compound & space group & case & functional & remark & result \\
\hline
Mo$_{3}$NbN$_{4}$ & P-6m2 & - & r2SCAN meta-GGA & doubtful: the average over energy may be far from the value at the Fermi level itself, and can even change the other way & density of states within about 0.4 eV of the Fermi level 0.441 states/eV per atom \\
TiZrBa$_{2}$O$_{6}$ & P4/mmm & +3% uniaxial strain along [001] & PET-OMat-S+D3(BJ) (machine-learned potential) & - & volume 14.1 Å³/atom \\